orthorhombic ScNiB₄ in Cmmm by DFT (PBEsol) → mean linear thermal expansion coefficient at 300 K (full QHA, PBEsol) 7.7 ×10⁻⁶ K⁻¹, PBEsol percentage of the other modes' thermal expansion cancelled at 300 K by phonons that stiffen on expansion 0.0 %
rhombohedral KAu(CN)₂ in R-3 by r2SCAN meta-GGA → net magnetization 0.00 μB per atom
monoclinic calcium tantalum oxynitride (CaTaO₂N) in Cc by HSE06 hybrid DFT → formation energy from the elements -2.48 eV atom⁻¹
monoclinic potassium metathioborate (KBS₂) in C2/m by r²SCAN+rVV10 → calculated density 2.14 g/cm^3, atomisation energy per atom 4.29 eV atom⁻¹
orthorhombic UOs₂Ga₂ in Fddd by DFT (PBE) → formation energy from the elements 0.12 eV atom⁻¹
tetragonal gadolinium oxytelluride (Gd₂O₂Te) in I4/mmm by r2SCAN meta-GGA → calculated density 7.95 g/cm^3, energy above the convex hull of competing phases -146 meV atom⁻¹, atomisation energy per atom 6.39 eV atom⁻¹
LiCoAs in P4/nmm by DFT (PBE) → calculated density 5.45 g/cm^3, energy above the convex hull of competing phases -37 meV atom⁻¹, atomisation energy per atom 3.70 eV atom⁻¹, DOS at the Fermi level 0.84 per eV per atom
orthorhombic manganese hexafluorozirconate (MnZrF₆) in Imma by r²SCAN+U → formation energy from the elements -3.56 eV atom⁻¹
tetragonal CaBiAlO₄ in I4mm by HSE06 hybrid DFT → theoretical smallest direct band-gap energy Eg,dir 3.43 eV
Mn4WS8 in Cm by r2SCAN meta-GGA (remark: the magnetic order is undecided) → net magnetization 0.00 μB per atom
monoclinic SrCa₂TeO₆ in P2₁ by r2SCAN meta-GGA → average volume per atom 13.5 Å3/atom
magnesite (magnesium carbonate) by r2SCAN meta-GGA → calculated density 3.02 g/cm^3, energy above the convex hull of competing phases -150 meV atom⁻¹, atomisation energy per atom 5.78 eV atom⁻¹; vs measured: density = 2958 kg/m³, or 2.958 g/cm³ (293 K), cohesive energy = 2707.7 kJ/mol (298 K)
tetragonal Pr₄Ni₃O₁₀ by r2SCAN meta-GGA (remark: 4f moments left out) → largest site-resolved magnetic moment 1.26 μ_B, magnitude of the spin polarization at the Fermi level 25 %
U3Rh2HgZn3 in P-62m by PET-OMat, quasi-harmonic to first order, on a structure that the potential relaxed and DFT didn't → average linear thermal expansion coefficient at 300 K (machine-learning potential) 17.3 ×10⁻⁶ K⁻¹, Grüneisen γ (300 K, ML potential) 2.45, (∂P/∂T)_V at 300 K from a machine-learned interatomic potential 5.05 MPa/K, αa(300 K) from a machine-learned interatomic potential 21.3 ×10⁻⁶ K⁻¹, linear thermal expansion coefficient along the b axis at 300 K from a machine-learned potential 21.3 ×10⁻⁶ K⁻¹, axial thermal expansivity (1/c)(dc/dT) at 300 K from an ML potential 9.3 ×10⁻⁶ K⁻¹
triclinic Sr₂CrN₃ in P-1 by r2SCAN meta-GGA → calculated density 4.79 g/cm^3, energy above the convex hull of competing phases -17 meV atom⁻¹, atomisation energy per atom 4.67 eV atom⁻¹
CsK2 in P63/mmc by DFT (PBE) → formation energy from the elements -0.01 eV atom⁻¹
tetragonal Cu₃O₂ in I-42d by r2SCAN meta-GGA → calculated density 5.41 g/cm^3, atomisation energy per atom 3.90 eV atom⁻¹
monoclinic Ca(OH)₂·H₂O in Pm by r²SCAN+D3 → theoretical band-gap energy 5.46 eV
Co3GeSi2 in P212121 by r2SCAN meta-GGA → smallest principal plasma frequency 0.89 eV, largest plasma energy ħω_p along any direction 0.89 eV, rms electron velocity at the Fermi level 1.41 10⁵ m/s, ρλ product 104.0 10⁻¹⁶ Ω m², product of bulk resistivity and mean free path along the most favourable axis 102.4 10⁻¹⁶ Ω m², ρ0λ along the worst transport axis 106.5 10⁻¹⁶ Ω m²
orthorhombic CrWN₂ in Amm2 by r2SCAN meta-GGA → shear modulus G 125.7 GPa, elastic modulus (E) 327 GPa
monoclinic Y₂CoAlO₆ in P2₁/c by DFT (PBE) → calculated density 5.71 g/cm^3, energy above the convex hull of competing phases 36 meV atom⁻¹, atomisation energy per atom 6.34 eV atom⁻¹
Sc2NiAs in Pnma by r2SCAN meta-GGA → average volume per atom 18.1 Å3/atom
tetragonal Ag₃CrO₄Cl in P4/nmm by r²SCAN+rVV10 → formation energy from the elements -1.06 eV atom⁻¹
Be2AlSbO6 in C2 by r2SCAN meta-GGA → shear modulus G 118.9 GPa, elastic modulus (E) 293 GPa
cubic Pb₂OsBr₆ in Fm-3m by r²SCAN+rVV10 → calculated density 7.38 g/cm^3, energy above the convex hull of competing phases 293 meV atom⁻¹, atomisation energy per atom 3.10 eV atom⁻¹
monoclinic KTl₄CuS₃ in Cm by r²SCAN+rVV10 → net magnetization 0.00 μB per atom
hexagonal ordered ZrI₁.₅Br₁.₅ in P-62m by r²SCAN+D4 (remark: the crystal is unstable) → reaction energy for release of solid iodine 0.98 eV per I atom
okayamalite (Ca₂SiB₂O₇) by DD-r²SCANH → difference between the lowest direct and fundamental band gaps (E_dir − Eg) in DD-r2SCANH 0.14 eV
tetragonal BaAu₄Ga₄ in P4/nbm by r2SCAN meta-GGA → theoretical band-gap energy 0.00 eV
tetragonal PaSbTe in P4/nmm by r²SCAN+rVV10 → calculated density 9.32 g/cm^3, energy above the convex hull of competing phases -31 meV atom⁻¹, atomisation energy per atom 4.92 eV atom⁻¹, DOS at the Fermi level 0.41 per eV per atom
tetragonal CsMgInBi₂ in I-4m2 by r²SCAN+rVV10 → average volume per atom 35.8 Å3/atom
HfTi2N3Br3 in Pmmn by DFT (PBE) → net magnetization 0.00 μB per atom